- elementary step AlF2* + * → AlF* + F* on Pt(111): RPBE//rev-vdW-DF2 activation energy from the adsorbed reactant 1.79 eV
- Si(CH3)(CHCH2)* → SiCHCH2* + CH3* on the Al/Cu-terminated θ-CuAl2(101) surface: RPBE//rev-vdW-DF2 (remark: the surface itself rearranges) activation energy from the adsorbed reactant 1.20 eV
- Mo3Si(110) surface reaction SiH3CH3* → SiH2CH3* + H* (Si-terminated slab, 8.9 at./nm² of preadsorbed Si), supercell area of 1.35 nm²: r2SCAN+rVV10//rev-vdW-DF2 (remark: the same calculation in rev-vdW-DF2 missed its lab check on clean surfaces' barriers; the barrier may be too low, as DFT didn't follow the whole path) activation energy from the adsorbed reactant 0.34 eV, reverse barrier referenced to the products adsorbed separately 1.53 eV, apparent activation barrier, referenced to the gas-phase reactant -0.02 eV
- H2O* → OH* + H* on Rh(211) already carrying 2.8 × 10¹⁴ CH2CHCH2/cm², supercell area of 1.07 nm²: RPBE//rev-vdW-DF2 activation energy from the adsorbed reactant 0.78 eV, reverse barrier referenced to the products adsorbed separately 0.80 eV, transition-state destabilization relative to the clean surface, both energies referenced to the gas (positive = less stable) 0.24 eV
- reaction Ir(cod)(Cp)* → Ir(cod)* + (Cp)* on Ir(111) precovered with 5.6 NH per nm², 1.61 nm² cell, cod: 1,5-cyclooctadiene: rev-vdW-DF2 (remark: this method missed its lab check on clean surfaces' barriers; the layer has a lower arrangement that the search missed; the search may have missed a lower arrangement of the layer; the saddle is mainly another motion than the bond's breaking) activation energy from the adsorbed reactant 1.74 eV, apparent activation barrier, referenced to the gas-phase reactant 0.71 eV
- the reaction Ti(HN(CH3)2)CpN* → TiCpN* + HN(CH3)2* on N/Ti-terminated TiN(100): rev-vdW-DF2 (remark: this method missed its lab check) activation energy from the adsorbed reactant 1.05 eV
- reaction MoH2(cyclo[CCHCHCHCH])(Cp)* → MoH2(Cp)* + cyclo[CCHCHCHCH]* on Si-terminated hexagonal MoSi2(10-11): r2SCAN+rVV10//rev-vdW-DF2 (remark: the same calculation in rev-vdW-DF2 missed its lab check) activation energy from the adsorbed reactant 0.29 eV
- reaction CoCp2* → Co(Cp)* + (Cp)* on Co/Si-terminated CoSi(100) precovered with 5.1 CH3 per nm², supercell area of 1.56 nm²: rev-vdW-DF2 (remark: this method missed its lab check on clean surfaces' barriers; a lower path may have been missed; DFT didn't follow the whole path) activation energy from the adsorbed reactant 1.97 eV, apparent activation barrier, referenced to the gas-phase reactant 1.13 eV
- reaction Ta(NH3)(Cp)* → Ta(NH2)(Cp)* + H* on N-terminated ε-TaN(10-11): r2SCAN+rVV10//rev-vdW-DF2 (remark: the same calculation in rev-vdW-DF2 missed its lab check; the barrier may be far too high, as the path may not begin at the reactant's lowest pose) activation energy from the adsorbed reactant 1.02 eV
- Al(CH3CH(CH2)CH3)(Me-amd)(ads) → Al(CH3CH(CH2)CH3)(ads) + Me-amd(ads) on RuAl(110) (Al/Ru termination), Me-amd: N,N'-dimethylacetamidinate: RPBE//rev-vdW-DF2 activation energy from the adsorbed reactant 0.37 eV
- adsorbed CH2C(CH2)NH2 → adsorbed CH2C(CH2)NH + adsorbed H on η2-CuAl(001) with Al/Cu termination, lattice axes labelled so that b < c < a: rev-vdW-DF2 (remark: this method missed its lab check) activation energy from the adsorbed reactant 1.08 eV
- reaction Hf(N(CH3)2)3(NH)* → Hf(HN(CH3)2)(N(CH3)2)2N* on Hf/N-terminated HfN(100): RPBE//rev-vdW-DF2 activation energy from the adsorbed reactant 1.73 eV
- reaction cyclo[CH(SiH)CHCHCHCH]* → (Cp)* + SiH* on Co/Si-terminated CoSi2(110): optB88-vdW//rev-vdW-DF2 (remark: the same calculation in rev-vdW-DF2 missed its lab check) activation energy from the adsorbed reactant 0.60 eV
- reaction Hf(CH3O)(MeCp)2(CH2)* → Hf(CH3O)(MeCp)2* + CH2* on Si-terminated HfSi(210) (axes b < c < a): optB88-vdW//rev-vdW-DF2 (remark: the same calculation in rev-vdW-DF2 missed its lab check) activation energy from the adsorbed reactant 1.16 eV
- NH3* → NH2* + H* on Ru(0001) with 3.1 Me-amd per nm², 1.59 nm² cell, Me-amd: N,N'-dimethylacetamidinate: rev-vdW-DF2 (remark: this method missed its lab check on clean surfaces' barriers) activation energy from the adsorbed reactant 1.19 eV, reverse barrier referenced to the products adsorbed separately 1.64 eV, apparent activation barrier, referenced to the gas-phase reactant 0.65 eV
- loss of one I atom from adsorbed SiI2N(CH3)2 to the surface, forming SiIN(CH3)2* and I*, on Si-terminated Mo5Si3(110): r2SCAN+rVV10//rev-vdW-DF2 (remark: the same calculation in rev-vdW-DF2 missed its lab check) activation energy from the adsorbed reactant 0.12 eV